Within r2SCAN meta-GGA, YMg7Ni5 (Imm2) is found to have a ρλ along the worst axis of 24.3 ×10⁻¹⁶ Ω m².